Q: What does hybrid DFT (HSE06) give for an iron-for-gallium substitution (FeGa) in β-gallium sesquioxide [C2/m, No. 12] (charge 0, spin 5/2, on the Ga site with 6 O at a mean 2.00 Å, about Cs symmetry, nucleus: Ga with 6 O at 1.94 to 2.07 Å, 3.05 Å from the atom with the most spin, mean of 2 alike) (remark: the isotropic part lacks core polarization)?
A: The ⁶⁹Ga isotropic hyperfine coupling is 3.55 MHz and the Ga-69 dipolar hyperfine constant A_dip (A∥ = A_iso + 2A_dip) is 0.71 MHz.

Task: estimate the r2SCAN on HSE06 geometries result for a titanium interstitial defect (Tiᵢ) in gallium mononitride (GaN) (charge +2, spin 1, about C3v symmetry, nucleus: Ga with 4 N at 1.94 to 1.98 Å, 3.79 Å from the atom with the most spin, mean of 3 alike) (remark: the isotropic part lacks core polarization; in a test radical the isotropic part was over 25% off the all-electron value).
Answer: ⁶⁹Ga isotropic hyperfine coupling 12.3 MHz and Ga-69 dipolar hyperfine constant A_dip (A∥ = A_iso + 2A_dip) 0.41 MHz

Q: What does DD-PBE0 on HSE06 geometries give for a gallium monovacancy (VGa) in gallium monophosphide (GaP) (charge -1, spin 1, about C3v symmetry, nucleus: Ga with 4 P at 2.36 to 2.37 Å, 4.61 Å from the atom with the most spin, mean of 3 alike) (remark: the isotropic part lacks core polarization)?
A: The ⁶⁹Ga isotropic hyperfine coupling is -4.87 MHz and the Ga-69 dipolar hyperfine constant A_dip (A∥ = A_iso + 2A_dip) is -0.13 MHz.

Task: estimate the hybrid DFT (HSE06) result for a lithium-for-zinc substitution (LiZn) in indium gallium zinc oxide (InGaZnO₄) [P2/m, No. 10] (Ga and Zn ordered in rows, charge +1, spin 1, about C1 symmetry, nucleus: Ga with 5 O at 1.87 to 2.13 Å, 1.91 Å from the atom with the most spin) (remark: the isotropic part lacks core polarization).
Answer: ⁶⁹Ga isotropic hyperfine coupling -40.4 MHz and Ga-69 dipolar hyperfine constant A_dip (A∥ = A_iso + 2A_dip) -0.53 MHz

Task: estimate the r2SCAN on HSE06 geometries result for a chlorine-for-arsenic substitution (ClAs) in gallium monoarsenide (GaAs) (charge +1, spin 1/2, about C3v symmetry, nucleus: Ga with 3 As at 2.45 to 2.46 Å, with the most spin) (remark: this charge is never the stable one; the isotropic part lacks core polarization; in a test radical the isotropic part was over 25% off the all-electron value).
Answer: ⁶⁹Ga isotropic hyperfine coupling 2155 MHz and Ga-69 dipolar hyperfine constant A_dip (A∥ = A_iso + 2A_dip) 78.5 MHz

Task: estimate the hybrid DFT (HSE06) result for a vacancy–gallium defect pair (VSi–GaSi) in elemental silicon (Si) (charge -1, spin 1, about C3v symmetry, nucleus: Ga with 3 Si at 2.39 Å, part of the defect, 3.73 Å from the atom with the most spin) (remark: the isotropic part lacks core polarization).
Answer: ⁶⁹Ga isotropic hyperfine coupling -13.7 MHz and Ga-69 dipolar hyperfine constant A_dip (A∥ = A_iso + 2A_dip) -3.39 MHz